We ran PBEsol ΔSCF on r2SCAN+rVV10 geometries on a Hf atom (in Cl3Hf; bonded to 3 Cl, and to 3 O of the surface) of the adsorbed product of the step O-H* + HfCl4 → O-HfCl3* + HCl on a-Al2O3 (7.2 OH/nm²) (surface coverage 0.90 nm⁻²) (remark: its lab check passed, but had no case like this; one small patch, and a learned potential made the glass; the surface is metastable, as it has a lower form; its calibration, in a metal, may not carry over; the product may have lower forms; less sure for a transition metal in a compound) and found that its binding energy E_b of the hafnium 4f7/2 level with respect to the vacuum level of the surface without adsorbates (calibrated to one measured line) is 21.77 eV.

We ran rev-vdW-DF2//r2SCAN+rVV10 on the reaction O-H* + Zr(NMe2)4 → O-Zr(NMe2)3* + HNMe2 (first ligand exchange) on hydroxylated m-HfO2(-111) (2.3 terminal OH nm⁻², 2.3 bridging OH nm⁻²) (1.31 nm² slab cell) (remark: r2SCAN+rVV10 missed its lab check on barriers) and found that its ΔE‡ (from the adsorbed state) is 0.03 eV, its relative energy of the transition state (zero = separated reactants) is -2.48 eV and its E_a,rev (from adsorbed products) is 0.36 eV.